First-principles data

- pristine Cu(111), reaction Hf(MeCp)2Me(OMe) → C14H19HfO* + H* (by C-H scission; Hf(MeCp)2Me(OMe) = methoxo(methyl)bis(methylcyclopentadienyl)hafnium), supercell area of 1.48 nm²: r2SCAN+rVV10 (remark: this method missed its lab check on barriers) reaction barrier from the adsorbed state 1.13 eV, apparent activation energy relative to the separated reactants -0.05 eV
- SiHCl2(ads) on Si-terminated t-MoSi2(112) (O precoverage = 12.1 nm⁻²), A = 1.24 nm²: rev-vdW-DF2 (remark: the surface itself rearranges; the layer has a lower arrangement that the search missed; may include a further rebuilding of the surface) shortest adsorbate-surface Si-Si bond length 2.42 Å, nearest surface Si distance from adsorbate Cl 2.48 Å, maximum Cl-Si bond length within the adsorbate 2.21 Å, d_Si–H of the adsorbed species 1.48 Å
- B1 tantalum carbide, Sc-on-Ta substitution (ScTa): PBEsol (remark: not checked against measurements) one third of the trace of the isotropic elastic dipole tensor, Tr(P)/3 (positive if the defect expands the lattice) 2.3 eV
- pair of Pt(111) electrodes separated by amorphous ZrO2, Zr atom (bonded to 6 O at 2.06 to 2.14 Å; 5.0 Å into the amorphous ZrO2 from the electrode's outer plane) in a stack: r2SCAN ΔSCF (remark: atoms' shifts narrowly missed their lab check; one small model of the interface; the shift's zero is unsure by a few tenths of an eV) Zr 3d XPS chemical shift referenced to the average binding energy of amorphous ZrO2 sites 3 to 5.5 Å from the metal -0.25 eV
- gaseous GeClI⁻, doublet, anion of: chloroiodogermylene: ωB97X-D3(BJ) harmonic wavenumber of normal mode 1 of 3 in order of increasing frequency 94 cm^-1, harmonic wavenumber of normal mode 2 of 3 in order of increasing frequency 196 cm^-1, harmonic wavenumber of normal mode 3 of 3 in order of increasing frequency 313 cm^-1
- bare CoSi2(111), ending in a Si-Co-Si trilayer, surface Co atom (bonded to 6 Si, and to S of the adsorbate; level with the adsorbate-free surface's top heavy atom) beside reacted SF6 (split into F3S (on Co) and 3 × F (on Si)), coverage 0.91 per nm²: RPBE ΔSCF on r2SCAN+rVV10 geometries (remark: its lab check passed, but had no case like this; other products may be lower) Co 2p3/2 BE shift from the substrate signal 0.79 eV
- peroxy linkage formed by self-trapped holes (charge state +2) in an amorphous oxide of Ga and Zn in the atomic ratio 1:1, located within a few Å of an O atom contributing to the VBM, whose bonds to Zn were originally 1.84, 1.85 and 1.94 Å long: HSE06 (relaxed in HSE06) (remark: a learned potential made the glass; not checked against measurements, and a related check on crystals missed; one site in one model) effective two-electron correlation energy (U_eff) -0.31 eV
- wurtzite AlN with Ca on 8.33% of the cation sites and Hf on 8.33% of the cation sites, stress-free, one quasi-random Al40Ca4Hf4N48 cell: r2SCAN+rVV10 effective coordination of Al atoms 3.9, average bond length lav of Al 1.901 Å, effective coordination of Ca atoms 4.0, average bond length lav of Ca 2.249 Å, effective coordination of Hf atoms 4.1, average bond length lav of Hf 2.051 Å
- slab of Si(111) in which every first-layer atom is bonded to one OH, etch step (*Si)3Si(OH) + HCl(g) → (*Si)3SiCl + H2O(g) (HCl replacing OH), in-plane cell area of 1.15 nm²: HSE06-D3(BJ)//r2SCAN+rVV10 with a CCSD(T) cluster correction (remark: r2SCAN+rVV10 missed its lab check on barriers; a higher saddle may lie on the way; a lower path may exist; the saddle covers only a later part of the step; the saddle covers only part of the step) backward activation energy Ea,b (adsorbed products as reference) 0.62 eV
- gas-phase electron-impact dissociative ionization C2H5I + e⁻ → CH2ICH2⁺ (rearranged) + H + 2e⁻, parent molecule: iodoethane: PBE0-D3(BJ)//ωB97X-D3(BJ) thermochemical threshold Eth(0 K) 11.30 eV
- gaseous PtH(CH3O)(CH3)2(cod), cod: 1,5-cyclooctadiene: ωB97X-D3(BJ) μ 4.35 D
- MgO (Fm-3m), S on O's site, net spin 0 μB at charge +2 and 1 μB at charge +1: r2SCAN + one-dimensional multiphonon theory with HSE06 coupling (remark: the spin is unsure; one charge would lose its carrier to a band; one vibration describes it poorly; other routes probably dominate; such values missed their lab check badly, and real capture can be far faster) direct NMP electron capture cross section, 300 K, charge state +2 9.2e-22 cm²
- molybdenum (110) surface with a half-monolayer (2×1) oxygen overlayer in threefold hollow sites, after adsorption of 7.2 fluorine atoms per square nanometer, reaction 1/2 F2(g) → F(surface), cell area 1.12 nm²: RPBE//r2SCAN+rVV10 (remark: r2SCAN+rVV10 missed its lab check; a rebuilt layer, which a real surface needn't reach) average reaction energy from zero to this coverage -3.26 eV, average ΔE of reaction over the coverage range from 3.6 per nm² to the present coverage -3.17 eV
- the reaction HCN* → CH* + N* on Rh(111): harmonic transition-state theory on rev-vdW-DF2 (remark: this method missed its lab check on barriers) log10 of the rate constant of the forward reaction in s⁻¹ at 200 °C 4.2, log10 of the rate constant of the forward reaction in s⁻¹ at 300 °C 5.7, log10 of the rate constant of the forward reaction in s⁻¹ at 400 °C 6.8, log10 of the backward rate constant in site⁻¹ s⁻¹ at 300 °C and unit coverages -0.6, reactive sticking coefficient at 300 °C (log10) 0.0
- otherwise H-covered Ge(110), reaction Si3H8(g) → Si2H5* + SiH3* (dissociative adsorption) at two bonded surface atoms (bare Ge and bare Ge), 1.36 nm² cell: rev-vdW-DF2//r2SCAN+rVV10 (remark: r2SCAN+rVV10 missed its lab check on barriers) energy barrier measured from the adsorbed state 0.93 eV, TS energy vs. separated reactants 0.45 eV, backward reaction barrier 2.02 eV, Ea,overall (largest energy increase from any state to a later one) 0.93 eV
- amorphous InGaZnO4 (a-InGaZnO4), O atom (bonded to 1 In, 1 Ga and 2 Zn at 1.85 to 2.22 Å), defect-free quenched configuration #5: r2SCAN with semicore states (remark: such values missed their lab check; a learned potential made the glass) ¹⁷O C_Q 2.72 MHz